| crystal | symmetry | system | method | remark | result |
|---|---|---|---|---|---|
| amorphous indium-zinc oxide (1:5 In:Zn) | - | O atom (bonded to 2 In and 2 Zn; 3.73 Å from the defect) at interstitial H (charge -1; as a hydroxyl; nearest metals Zn at 2.5 Å, Zn at 2.5 Å, Zn at 2.6 Å, Zn at 2.7 Å and In at 2.9 Å) | LAK on r2SCAN geometries | such values missed their lab check; a learned potential made the glass; it may ionize in a larger cell; metals trap two of the electrons, and in HSE06 such forms are almost never as stable as charge +1; includes a lasting rearrangement of the glass | ¹⁷O quadrupolar coupling constant C_Q 2.00 MHz |
| the aqueous equilibrium [As(C2H4NO2)(OH)5]⁻ ⇌ [AsO3(C2H4NO2)]²⁻ + 2 H2O + H⁺ | - | ligand, in any protonation state: glycinate | ωB97M-V/SMD//B3LYP-D4 with 12 explicit outer waters plus a DLPNO-CCSD(T) correction found without them | the same calculation in ωB97M-V/SMD missed its lab check; the method's mean absolute error on like measurements is 1.9 log units | pK_a at 25 °C 2.7 |
| 4H-SiC | P63mc, No. 186 | Sc replacing Si paired with Si on the C site (Sc_Si–Si_C), 4H polytype, charge 0, spin 1/2, on the quasi-cubic site of C and the quasi-cubic site of Si, about C3v symmetry, nucleus: Si with 3 Si at 2.17 to 2.18 Å and 1 Sc at 2.53 Å, part of the defect and with the most spin | PBEsol on HSE06 geometries | the isotropic part lacks core polarization | ²⁹Si a_iso -118 MHz; b(²⁹Si) (A∥ = a + 2b) -56.1 MHz |
| amorphous In-Ga-Zn oxide (In:Ga:Zn = 2:3:1) | - | O atom (bonded to 2 In and 1 Zn; 2.28 Å from the defect) at an O vacancy holding one H (charge -1; as H on metal; the missing O was bonded to 2 In and 1 Ga; nearest metals In at 1.6 Å, Ga at 2.4 Å, In at 2.4 Å, Ga at 2.8 Å and Zn at 3.1 Å) | HSE06 on r2SCAN geometries | such values missed their lab check; a learned potential made the glass; metals trap two of the electrons, and in HSE06 such forms are almost never as stable as charge +1 | ¹⁷O quadrupolar coupling constant C_Q 3.40 MHz |
| hydroxylated α-cristobalite SiO2(101) (single silanols, 4.9 OH/nm²) | - | band of the rock of CH3 bonded to C (mixed with the twist of CH2 bonded to C and Zn; the higher in wavenumber of 2 such; one mode per cell) at the reacting site after the step O-SiMe3* + ZnEt2 → O-ZnEt* + SiMe3Et (earlier: SiMe3(NMe2) binds at O-H and loses NMe2 as HNMe2), A_cell = 1.6 nm² | rev-vdW-DF2 | such values missed their lab check in r2SCAN+rVV10; the product may have lower forms | wave number (harmonic) 1210 cm^-1 |
| amorphous In-Ga-Zn-O (In:Ga:Zn = 1:2:1) | - | Ga atom (bonded to 4 O; 3.78 Å from the defect) at an O vacancy (charge 0; the missing O was bonded to 2 In, 1 Ga and 1 Zn; nearest metals Zn at 1.7 Å, In at 2.1 Å, In at 2.1 Å, Ga at 2.5 Å and In at 3.3 Å) | DFT-r2SCAN | not checked against measurements; a learned potential made the glass; with the core hole its sign may differ | Ga 1s XPS binding energy shift (initial-state approximation) referenced to the mean of all Ga sites in the defect-free film -0.47 eV; initial-state contribution to the Ga 1s binding energy shift, referenced to the same atom with no defect present -0.27 eV |
| gas-phase ligand-exchange intermediate (reactants RhCl3 + BBr3, products RhBrCl2 + BBr2Cl) | - | singlet state, old and new bonds both present | PW6B95-D3(BJ)//ωB97X-D3(BJ) | not checked against measurements; a ground state's spin is unsure | H(298 K) − ΣH(free reactants, 298 K) -114.7 kJ/mol |
| wurtzite GaN | P63mc | Cd on Ga's site next to Mg on Ga's site, net spin 1 μB at charge -1 and 0 μB at charge -2 | DD-r2SCAN | the pair isn't bound at some charges; such barriers missed their lab check, and real ones can be far lower | classical activation energy for electron capture at charge -1, from the CC diagram 1.06 eV; Eb (Marcus), electron capture, q = -1 1.52 eV; ΔEb for h⁺ capture (Marcus), initial charge state -2 0.39 eV |
| bulk AlF3 crystal | R-3c | etch reaction AlF3(s) + PEt3(g) → AlF3(PEt3)(g) | HSE06-D3(BJ)//r2SCAN+rVV10 | only r2SCAN+rVV10 has a lab check's verdict | total reaction energy per atom removed 1.36 eV |
| am-Ga2O3 | - | Ga atom (neighbours O at 1.84, 1.88 and 1.98 Å; H at 1.61 and 1.78 Å; nearest metal Ga at 3.06 Å; 1.58 Å from the defect) at an O vacancy holding two H (charge 0; as two H on metals; the missing O was bonded to 3 Ga; nearest metals Ga at 1.6 Å, Ga at 2.0 Å, Ga at 2.1 Å, Ga at 3.0 Å and Ga at 3.6 Å) | DFT-r2SCAN | such values missed their lab check; a learned potential made the glass | nuclear quadrupole coupling constant C_Q of ⁷¹Ga -14.5 MHz; η (EFG) 0.70 |
| CF3C(O)2CHC(CF3)O_ads on iridium (100) | - | - | rev-vdW-DF2 | - | minimum adsorbate–surface O–Ir distance 2.00 Å; minimum adsorbate–surface C–Ir distance 2.07 Å; longest O-C bond length in the adsorbate 1.46 Å; largest C-C bond length inside the adsorbate 1.57 Å; longest C-F bond length in the adsorbate 1.35 Å |
| amorphous InGaZnO4 with a surface OH density of 6.9 nm⁻² | - | reaction OH* + H2S → SH* + H2O (surface group's replacement), lateral cell size 1.16 nm² | r2SCAN+rVV10 | not checked against measurements; one patch of a glass that a learned potential made; other bonds change too | reaction energy after byproduct desorption, relative to the separated reactants -0.07 eV; energy of the adsorbed products relative to the separated reactants, prior to desorption -1.16 eV; ΔE_des (gaseous product) 1.09 eV |